DFT results

Ba12Ru3MoO28 (P1, #1) / r²SCAN (remark: the magnetic order is undecided) / largest atomic moment 0.83 μB / magnetisation 0.03 T / lead of parallel spins over the best other order 2 meV per magnetic atom
(011)-oriented Co3B surface (Pnma, #62) / r²SCAN / work function 4.75 eV
Fe4Pt (I4/m, #87), Be interstitial / r²SCAN / binding energy of one added Be atom -2.63 eV / volume that one added Be atom takes up 12.2 Å³ / change of the cell's net moment with one Be atom added -1.15 μB
(110)-oriented Hg4BeSe5 surface (I-4, #82) / r2SCAN+rVV10 / surface energy 0.44 J/m2
Co2PdS4 (Fd-3m, #227) / r²SCAN / shear modulus 27 GPa / Young's modulus 77 GPa
Nb4SiC3 MAX phase / r²SCAN / energy of formation -0.61 eV/atom
(001)-oriented Ag2Te4O11 surface (P-1, #2) / band alignment (HSE06, as a correction to r2SCAN) / barrier for electrons from InP by HSE06 0.51 eV / barrier for holes from InP by HSE06 1.04 eV / limiting barrier from InP by HSE06 at the most stable face 0.51 eV
ZrVO4 (I41/a, #88) / r2SCAN+U / volume 10.7 Å³/atom
(10-10)-oriented Ta2Mn3Ru surface (P63/mmc, #194) / RPBE / adsorption energy of O by RPBE -2.47 eV / adsorption energy of N by RPBE -2.27 eV / adsorption energy of N less that of O by RPBE 0.195 eV
AgTa2F12 (P-1, #2), u: 7.8, double counting: following, kelvin: 600 / r2SCAN+DMFT at 600 K with U = 7.8 eV and no U on the anions / magnetic ions' share of the states at the poorer edge of the gap by DMFT, taken as 0 if there is no gap or a wide band sets it 37 %
YMg3Ga2 (Immm) / r²SCAN / net moment 0.00 μB/atom
Sb8Te9 (R-3m, #166) / r2SCAN+rVV10 / elongation of the equilibrium shape 1 / flatness of the equilibrium shape 2.31 / share of the equilibrium shape on its main form of face 50 % / mean surface energy of the equilibrium shape 0.296 J/m² / formation energy of a 5 nm particle -0.027 eV per atom / sphericity of the equilibrium shape 0.82